Computed values

B3PW91 gives tetragonal B7NP6 (I-4m2) (-3.6% uniaxial strain along [001]) a calculated band gap Eg of 1.6 eV.
DD-RSH-CAM gives ScCuOTe (P4/nmm) a calculated band gap Eg of 1.4 eV.
PBEsol+D3(BJ) predicts that orthorhombic Zn3SSe2 (Immm) has a calculated band gap Eg of 0.0 eV.
WC gives tetragonal Ba2SeH2 (I4/mmm) (+1% biaxial strain in the (100) plane, other dimensions held) a calculated band gap Eg of 1.9 eV.
WC predicts that GaAl2Sb3 (P3m1) has a calculated band gap Eg of 0.4 eV.
DFT-HSE06 gives monoclinic Cd6TeS4Se (Cm) a calculated band gap Eg of 1.9 eV.
PBEsol0 predicts that hexagonal CaLiAs (P-6m2) has a calculated band gap Eg of 1.5 eV.
DFT-HSE06 gives orthorhombic Zn5HgS6 (C222) a calculated band gap Eg of 2.6 eV.
N12-SX gives AlB2-type ZrB2 a calculated band gap Eg of 0.0 eV.
DFT-HSE06 gives rhombohedral Sb2ScAlO6 (R3m) (+1.5% shear strain between [1-100] and [0001]) a calculated band gap Eg of 4.4 eV.
LDA (VWN) predicts that hexagonal NiHfP (P6_3/mmc) has a calculated band gap Eg of 0.0 eV.
DFT-r2SCAN gives rhombohedral Al2Ca3Te6 (R3) (-1% biaxial strain in the (0001) plane) (remark: doubtful: it relaxed to a cell whose proportions differ from the given one's by over 8%) a calculated band gap Eg of 1.3 eV.
mBEEF gives rhombohedral ordered In0.5Ga0.5As0.5Sb0.5 (R3m) a calculated band gap Eg of 0.0 eV.
DFT-HSE06 gives orthorhombic Ga2InIr3Fe3Ti3 (Imm2) a calculated band gap Eg of 1.2 eV.
DFT (LDA) predicts that tetragonal Cs2KBP2 (I4/mmm) has a calculated band gap Eg of 0.8 eV.
DFT-HSE06 gives hexagonal Nb2TaN3 (P6_3mc) a calculated band gap Eg of 0.0 eV.
HSE03 gives monoclinic Sr3STe2 (C2/m) a calculated band gap Eg of 2.3 eV.
rev-vdW-DF2 gives monoclinic In2SrBa2As3P (Cm) a calculated band gap Eg of 0.2 eV.
DFT-HSE06 predicts that monoclinic ordered BeHg0.5Zn0.5S2 (Cm) (on the lattice of Be2HgZnSe4) has a calculated band gap Eg of 2.4 eV.
PBEsol+DMFT predicts that MnFe2Co (I4/mmm) has a calculated band gap Eg of 0.0 eV.
DFT-r2SCAN gives RaNiBr6 (R-3m) (on the lattice of RaPdBr6) a calculated band gap Eg of 0.0 eV.
HSEsol gives orthorhombic SnGe8Pb3 (Pmm2) a calculated band gap Eg of 0.0 eV.
DFT-PBEsol gives orthorhombic TiSi3C4 (Pmm2) (+1% biaxial strain in the (001) plane, other dimensions held) a calculated band gap Eg of 1.3 eV.
DFT-HSE06 predicts that rhombohedral ordered NaSn0.5Ge0.5Br3 (R3) (remark: doubtful: the cell's symmetry or starting geometry may have kept it from a lower structure) has a calculated band gap Eg of 2.3 eV.